hydroxylated α-cristobalite SiO2(101) (single silanols, 4.9 OH/nm²), C atom (in C4H11NSi; bonded to 3 H and N; one of 2 alike) of the adsorbed product of the step O-SiMe2(NMe2)* + H → O-SiMe(NMe2)(CH2)* + H2 (earlier: SiMe2(NMe2)2 binds at O-H and loses NMe2 as HNMe2), surface concentration Γ = 0.61 nm⁻²; r2SCAN+rVV10 (remark: the product may have lower forms); length of the shortest carbon–hydrogen bond: 1.09 Å; maximum bond distance r_max(C–H): 1.10 Å; C-N bond distance: 1.47 Å; height above the topmost non-hydrogen atom of the adsorbate-free surface: 1.7 Å